First-principles data

RPBE//r²SCAN+rVV10 run on H-covered Si(111), neutral Te atom on Si's site, 1.15 nm² cell (remark: r2SCAN+rVV10 missed its lab check) finished: segregation energy from the eighth atomic layer to the top atomic layer (negative if favourable) = 0.99 eV, segregation energy from the eighth atomic layer to the fourth atomic layer (negative if favourable) = 0.00 eV, segregation energy from the eighth atomic layer to the top atomic layer, with that site's H gone to the gas as ½ H2 (negative if favourable) = -1.56 eV